Calculations on ZnNa₂SiTe₄ (I-4, No. 82) with TASK yield an effective mass of electrons of 1.28 m_e. With LDA (VWN), we obtain for GeAs₄STe₆ (P-3m1, No. 164) an effective mass of electrons of 0.15 m_e. With DFT-LDA, we obtain for Ca5P8 (C2/m) (+2% biaxial strain in the (001) plane, other dimensions held) an effective mass of electrons of 0.51 m_e. Calculations on wurtz-stannite Cu₂MgSiSe₄ (under uniaxial strain of +1% in the [010] direction) with r2SCAN meta-GGA yield an effective mass of electrons of 0.17 m_e. With HSE06 hybrid DFT, we obtain for Ho₂CN₂O₂ (P-3m1, No. 164) (10 GPa) an effective mass of electrons of 0.69 m_e. With HSE06 hybrid DFT, we obtain for Ga₂Te₅ (I4/m, No. 87) (under uniaxial strain of +3% in the [100] direction) (remark: doubtful) an effective mass of electrons of 0.21 m_e. With mBJ, we obtain for monoclinic WMgO₄ (under uniaxial strain of +1.5% in the [100] direction) an effective mass of electrons of 3.23 m_e. With r2SCAN+D3(BJ), we obtain for C26H16Te2 (P21/c) (remark: doubtful) an effective mass of electrons of 1.50 m_e. With r2SCAN meta-GGA, we obtain for ZnAgCsSe₂ (Cmme, No. 67) (same cell size and shape as CsAuZnSe₂) an effective mass of electrons of 0.28 m_e. With DFT (PBEsol), we obtain for Mg4ZnCdO6 (C2) (+1% uniaxial strain along [010]) an effective mass of electrons of 0.27 m_e. Calculations on In2CN2O2 (P63/mmc) with GAM yield an effective mass of electrons of 0.40 m_e. With DFT (PBEsol), we obtain for BiInNa₂I₆ (R3, No. 146) (+1% biaxial strain parallel to (0001)) (remark: doubtful) an effective mass of electrons of 0.55 m_e.